Crystal	Space group	Method	Result
monoclinic Mg5CdS6	C2/m, No. 12	GW (G₀W₀@r²SCAN)	calculated smallest valence-to-conduction band separation at the same k-point 3.77 eV; quasi-particle pole strength at the valence band top 0.78; quasiparticle weight at the conduction band minimum 0.81; calculated band gap with SOC 3.74 eV; calculated minimum direct band gap with spin-orbit coupling 3.77 eV
rhombohedral Na3LiMo2O8·6H2O	R3c, No. 161	r²SCAN shifted to the HSE06 gap	RI at 589 nm (polarization ⊥ c) 1.68; n (E ∥ c, λ = 589 nm) 1.70
orthorhombic CrRh6Al5	Immm, No. 71	r²SCAN	plasma frequency ωp 1.95 eV; RMS Fermi velocity 2.53 ×10⁵ m/s; λ × ρ0 37.2 ×10⁻¹⁶ Ω m²; plasma frequency along the direction where it is lowest 1.79 eV; maximum plasma energy ħω_p 2.19 eV; ρ × λ (best axis) 31.0 ×10⁻¹⁶ Ω m²
ScTaCo4	F-43m	r²SCAN	fractional change in magnetic moment per fractional change in volume 1.63; modulus of hydrostatic compression 186 GPa
triclinic MgH2P2O6·4H2O	P-1, No. 2	r²SCAN+rVV10	stiffness coefficient c11 81.8 GPa; stiffness coefficient c12 20.1 GPa; stiffness coefficient c13 33.0 GPa; stiffness coefficient c22 44.9 GPa; stiffness coefficient c23 44.8 GPa; stiffness coefficient c33 97.7 GPa
rhombohedral Mg2Zr2Rh3	R-3m, No. 166	r²SCAN	R(450 nm) 40 %; R(550 nm) 52 %; R(633 nm) 52 %; R(650 nm) 52 %
monoclinic Y6Sb5S	C2/m, No. 12	r²SCAN+rVV10	bare intraband plasma frequency ħω_p 3.06 eV; minimum unscreened plasma energy over polarizations 2.96 eV; lowest plasmon energy 0.82 eV; width of the transparency window above the plasmon 0.11 eV; opaque-surface solar absorptance α_sol 62 %; VLT (10 nm film) 36 %
CaLa2RuO6	P21/c	r²SCAN	modulus of rigidity 48.7 GPa; modulus of elasticity 132 GPa; Poisson's ratio ν 0.35; D_calc 6.25 g/cm³; modulus of hydrostatic compression 148 GPa; universal anisotropy factor AU 0.45